Computed values

Calculations on H2O adsorbed on hydroxylated monoclinic HfO2(-111), with 2.3 terminal OH, 2.3 bridging OH and 2.3 H2O per nm² (coverage 0.76 per nm², intact) with RPBE-D3//r²SCAN+rVV10 (remark: not checked against measurements) yield an adsorption energy (negative if bound) of -0.77 eV.

With RPBE-D3//r²SCAN+rVV10, we obtain for HCl/GaN(0001) with OH and H<sub>2</sub>O on the top-layer Ga atoms in a 3:1 ratio (molecular adsorption, coverage 0.95 nm⁻²) (remark: not checked against measurements; the slab has an unscreened polarization field; the surface is metastable, as it has a lower form; at best metastable, as a reacted form is lower in r2SCAN+rVV10) an adsorption energy (negative if bound) of -0.37 eV.